| compound | space group | case | functional | remark | result |
|---|---|---|---|---|---|
| CsClF6 | R-3m | -1% uniaxial strain along [11-20] | DFT (PBEsol) | - | strain energy per atom 0.069 meV per atom; applied uniaxial stress (σ > 0 for tension) -0.106 GPa |
| YbNi2Si2 | I4/mmm | +0.75% (100) biaxial strain | HSE06 hybrid DFT | - | volume 15.1 Å3/atom |
| Ta4Mo3 | P6/mmm | - | HSE06 hybrid DFT | - | density of states within about 0.2 eV of the Fermi energy 0.671 states/eV per atom; arithmetic mean of the Voigt and Reuss shear moduli 71.64 GPa; Young's modulus (Voigt–Reuss–Hill average) 194.8 GPa; elastic tensor component C11 374.6 GPa; elastic tensor component C12 208.7 GPa; elastic tensor component C13 140.4 GPa |
| Hf2CS | R3m | - | r2SCAN meta-GGA | doubtful: the average over energy may be far from the value at the Fermi level itself, and can even change the other way | density of states within about 0.2 eV of the Fermi energy 0.103 states/eV per atom |